Simulation summary

When the reaction CHNH* → HCN* + H* on W(110) is calculated with harmonic transition-state theory on r²SCAN+rVV10//rev-vdW-DF2 (remark: the same calculation in rev-vdW-DF2 missed its lab check on barriers), the log10 of the forward rate constant in s⁻¹ at 200 °C is 3.2, the log10 of the forward rate constant in s⁻¹ at 300 °C is 4.9, the log10 of the forward rate constant in s⁻¹ at 400 °C is 6.2 and the log10 of the reverse reaction rate per site in s⁻¹ at unit coverages and 300 °C is -3.9.